Simulation summary

## Ag-Al compound Ag2Al (space group Fmmm, #69)
GGA-PBEsol results
density of electronic states g(E) within roughly 0.4 eV on either side of the Fermi level: 0.237 states/eV per atom

## Ge3Si6C (space group R3m), (11-20) surface, 7.5 Å film
optPBE-vdW results
remark: doubtful: the cells may differ in a second way, such as a distortion that only some of them made, so their differences needn't come from the stated change
work function: 5.02 eV

## ZrSnS4 (space group Imma), (110) surface, 10.3 Å film
DFT-LDA results
computed band-gap energy: 1.00 eV

## Pd-In compound Pd3In (space group Pmmn, #59), (100) facet, t_film = 9.2 Å
r²SCAN results
density of electronic states g(E) within roughly 0.2 eV on either side of the Fermi level: 0.453 states/eV per atom

## barium zirconium nitride (BaZrN2) (space group P4/nmm, #129), (100) facet, t_film = 8.3 Å
GGA-PBEsol results
surface energy σ: 0.98 J m-2

## Hf3Ru2Pd (space group P4/mmm), (101) surface, 12.1 Å film
r2SCAN+SOC results
work function: 3.66 eV

## barium oxide (BaO3) (space group Aea2, #41), (010) facet, t_film = 10.7 Å
GGA-PBEsol results
CBM depth below vacuum: 2.04 eV

## Sn3As2S6 (space group P-3)
HSE results
E_f: -0.24 eV per atom

## Cd2Sn4Te3S3 (space group Amm2, #38)
HSE results
average volume per atom: 27.5 Å^3/atom

## rubidium lanthanum bismuth selenide (Rb2LaBiSe4) (space group P2/m, #10), substitutional Zn on the Bi site, substituted fraction x = 1/4
HSE results
computed width of the largest electronic gap close to EF: 1.365 eV
computed gap between the highest occupied and lowest unoccupied levels: 1.365 eV
total magnetic moment per cell: 1 μB
maximum spin magnetic moment on a single atom: 0.373 μB

## Pd-Ni-Al compound Pd4NiAl5 (space group P4/mmm, #123), substitutional Fe on the Al site (site 1 of 3), substituted fraction x = 1/20
r²SCAN results
unit-cell edge length a: 2.998 Å
c-axis lattice parameter: 15.26 Å
average distance from the dopant site to its 8 nearest neighbors: 2.655 Å
lattice volume change on a per-atom basis: -0.056 %

## ditantalum silicide (Ta2Si) (space group I4/mcm, #140), substitutional Mo on the Si site, substituted fraction x = 1/8
BEEF-vdW results
density of electronic states g(E) within roughly 0.4 eV on either side of the Fermi level: 0.709 states/eV per atom

## SrMg4Ge3 (space group P4/mmm), neutral Ge vacancy (5-fold site), 32-atom cell
OFR2 results
remark: doubtful: the average over energy may be far from the value at the Fermi level itself, and can even change the other way
density of electronic states g(E) within roughly 0.4 eV on either side of the Fermi level: 0.184 states/eV per atom

## YIr4Ge6 (space group I-42m), neutral Y interstitial, 33-atom cell, from the pure elements
GGA-PBEsol results
remark: doubtful
defect formation enthalpy ΔHf: 0.74 eV

## hafnium zirconium titanium nitride (HfZr2TiN4) (space group P-6m2, #187), (11-20) facet, t_film = 7.7 Å
GGA-PBEsol results
density of electronic states g(E) within roughly 0.2 eV on either side of the Fermi level: 0.558 states/eV per atom

## scandium rhodium germanide (Sc6Rh5Ge) (space group Immm, #71), (001) facet, t_film = 20.5 Å
DFT-LDA results
density of electronic states g(E) within roughly 0.2 eV on either side of the Fermi level: 0.587 states/eV per atom